Simulation summary

r²SCAN predicts that orthorhombic Fe2PdO (space group Ima2, no. 46) has a V/N of 13 A^3/atom.
r²SCAN predicts that trigonal Na3LaP2 (space group P-3m1, no. 164) has a V/N of 22 A^3/atom.